First-principles data

vdW-DF-cx gives substitutional scandium on the hafnium site in Ba₂HfTe₄ (P2₁/m) (1 in 4) (remark: doubtful) a substitution energy of -0.5 eV.
DFT (PBEsol) gives Cu substituting for Pt (site 1 of 3) in Sr2Pt4Zn3Ga (C222) (1 in 12) a substitution energy of 1.2 eV.
r²SCAN+D3(BJ)-ATM gives substitutional germanium on the aluminum site in LuAlO₃ (Imma) (1 in 8) a substitution energy of 7.5 eV.
hybrid DFT (HSE06) gives Cd substituting for In (site 3 of 3) in In5Al2As7 (I-4m2) (1 in 10) (remark: doubtful: it includes the strain energy of another functional's geometry) a substitution energy of 1.3 eV.
DFT (PBEsol) predicts that substitutional iridium on the ruthenium site in Ru₂FeAl (R3̄m) (1 in 16) has a substitution energy of -0.4 eV.
PET-OMAD-S (machine-learned potential) gives substitutional silicon on the germanium site in SrMgIrGe₂ (I4̄m2) (1 in 10) a substitution energy of -0.1 eV.
DFT (r2SCAN) predicts that Si substituting for Sn (next to 4 Ge) in SnGe (R-3m) (1 in 16) has a substitution energy of 0.3 eV.
DFT (LDA) gives substitutional gallium on the silicon site (site 4 of 7) in ordered Sn₀.₁Ge₀.₂Si₀.₇ (Imm2) (1 in 35) (remark: doubtful: it includes the strain energy of another functional's geometry) a substitution energy of 0.3 eV.
PET-OMat-S+D3(BJ) (machine-learned potential) predicts that N substituting for S (site 2 of 4) in HfTiS2Se2 (P3m1) (1 in 12) has a substitution energy of 0.9 eV.
DFT (r2SCAN) gives substitutional barium on the lanthanum site in SrLaAuIn (F4̄3m) (1 in 8) a substitution energy of 0.3 eV.
hybrid DFT (HSE06) gives In substituting for Pd in La4PdZn (P4/mcc) (1 in 4) a substitution energy of 1.2 eV.
hybrid DFT (HSE06) predicts that Sn substituting for Se in Ag3NO3Se (R3c) (1 in 4) (remark: doubtful: it includes the strain energy of another functional's geometry) has a substitution energy of 1.3 eV.